Rb2AgAuI6 (C2/m, No. 12) / HSE / theoretical electronic band gap: 1.30 eV
KPdS2 (P2/m, No. 10) / r²SCAN+rVV10 / E_form: -0.81 eV per atom
Cs2TlBiSb2 (Cm, No. 8) / r²SCAN+rVV10 / E_form: -0.43 eV per atom
Ti3Fe3Ge2Si (P-62m, No. 189) / r²SCAN / V/N: 13.7 Å^3/atom
BaTeO2 (C2/m, No. 12) / HSEsol / theoretical min. direct gap: 2.02 eV / density: 5.46 g/cm³ / E_compound − E_competing phases: 88 meV/atom
SrPtGe2As (I4mm, No. 107) / anisotropic Eliashberg theory in PBEsol / anisotropic Eliashberg Tc: 0.0 K
KSrPt2P2 (P-6m2, No. 187) / r²SCAN / density: 6.98 g/cm³ / E_compound − E_competing phases: 81 meV/atom / atomisation energy per atom: 4.39 eV per atom / DOS at the Fermi level: 0.75 per eV per atom
SrGaOsO5 (C2/c, No. 15) / r²SCAN / largest atomic magnetic moment: 1.17 μB / net magnetization: 0.00 T / magnetic energy difference ΔE = E_other − EFM (lowest-energy other order): -223.1 meV per magnetic atom